First-principles data

According to r2SCAN, SrSiN2 in I-42d (remark: without LO-TO splitting) has a highest zone-center phonon of 944 cm-1.